Crystal & Symmetry & System & Method & Result \\
\hline
Ta3Pt5Sb5 & C2 & - & DFT (r2SCAN) & net magnetization 0.00 μB per atom \\
Y₁₆O₂₃ & P1 & no spin & DFT (r2SCAN) & average volume per atom 15.3 Å³ per atom \\
CrRuO₄ & Cmmm & - & r2SCANh & theoretical electronic band gap 0.00 eV \\
NaTlRhMo₂O₃(PO₄)₃ & Pmn2₁ & - & r2SCAN+U & bulk modulus B0 130 GPa \\